Calculated properties

With PBEsol, we obtain for V2CoOs (P4/mmm) a net moment of 0.59 μB/atom.
Calculations on N_C in Ti2AlC MAX phase (P6_3/mmc, hexagonal) (on 1 of 8 sublattice sites) with PBEsol yield a substitution energy of -2.26 eV.
Calculations on Cd_Zn^0 (site 2 of 2) in monoclinic Cd2 Mg3 O7 Zn2 (Cm, monoclinic) (42-site supercell) with HSE06 yield a calculated widest gap near the Fermi level of 2.287 eV and a calculated gap between filled and empty levels of 2.287 eV.
Calculations on Pb_Ga (site 1 of 6) in rhombohedral Ga6 In1 P7 (R3m, rhombohedral) (on 1 of 18 sublattice sites) with PBEsol+D3(BJ) (remark: doubtful) yield a net spin moment of the cell of 0.185 μB and a largest spin moment on one atom of 0.020 μB.
Calculations on the (100) face of tetragonal La1 Se1 Sn1 (P4/nmm, tetragonal) (16.7 Å slab) with PET-OMat-S (machine-learned potential) yield a surface energy of 0.78 J/m2.
Calculations on the (11-20) surface of Nb4ZnSnC2 (P-6m2) (4.8 Å film) with r²SCAN+D3(BJ) yield a surface energy of 2.52 J/m2.
Calculations on S_N (site 2 of 2) in orthorhombic In2 N1 P1 (Pmm2, orthorhombic) (on 1 of 6 sublattice sites) with r2SCAN yield a calculated gap between filled and empty levels of 0.000 eV.
Calculations on the (101) face of tetragonal Mo1 Nb5 W4 (P4/mmm, tetragonal) (6.3 Å slab) with PBEsol yield a work function of 3.97 eV.
Calculations on Sc3BiSbTe (C2) with PBEsol yield an energy of formation of -0.98 eV/atom.
With SevenNet-0 (machine-learned potential), we obtain for Fe_Co in rhombohedral Al9 Co1 Mo1 Ru1 (R3, rhombohedral) (on 1 of 4 sublattice sites) a substitution energy of 0.30 eV.
Calculations on the (001) surface of Mg8PdAu2 (Immm) (6.2 Å film) with PBEsol (remark: doubtful) yield a density of states within about 0.2 eV of the Fermi level of 0.383 states/eV per atom.
Calculations on the (100) face of tetragonal Ga1 Ir2 La1 Ti1 (I-4m2, tetragonal) (6.1 Å slab) with r2SCAN yield a work function of 3.75 eV.
With r2SCAN, we obtain for Ni_P in chalcopyrite-type CuPN2 (on 1 of 8 sublattice sites) a net spin moment of the cell of 5 μB and a largest spin moment on one atom of 1.646 μB.
With PBEsol, we obtain for the (100) face of tetragonal Ga1 La1 Rh1 (P4/nmm, tetragonal) (4.3 Å slab) a surface energy of 1.13 J/m2.
Calculations on triclinic Cr1 Mg5 O18 Si6 (P-1, triclinic) (middle one of the dopant pairs) with r2SCAN (remark: doubtful: the cells may differ in a second way, such as a distortion that only some of them made, so their differences needn't come from the stated change) yield an interaction energy of the pair (negative for attraction) of -0.050 eV.
With PET-OMat-S (machine-learned potential), we obtain for orthorhombic Al1 Ni2 (Pnma, orthorhombic) an energy of formation of -0.52 eV/atom.